- TiMo3S2Se6 (P3m1): GFN1-xTB (tight binding) (remark: doubtful: it relaxed to a cell whose proportions differ from the given one's by over 8%) calculated smallest direct gap 0.372 eV
- HgPb3STe3 (R3m, #160): DFT-PBEsol calculated smallest direct gap 0.706 eV
- HfZrPtSe6 (P3m1, #156), +3.38% shear, axes [11-20] and [1-100]: HSE06+D3(BJ) (remark: doubtful: the gap is so narrow that the bands may be crossed or inverted) calculated smallest direct gap 0.985 eV
- RbGeH3 (germylrubidium) (R3m, #160): DD-r²SCANH calculated smallest direct gap 3.162 eV